First-principles data

HSE06@PBE predicts that a two-dimensional (2D) nanosheet of B4N3P [R-3m] (1 monolayer) (remark: doubtful) has an ionization energy of 6.59 eV.
r2SCAN+D3(BJ) predicts that a two-dimensional (2D) nanosheet of skippenite (Bi2Se2Te) [R-3m] (2 monolayers) has an ionization energy of 5.70 eV.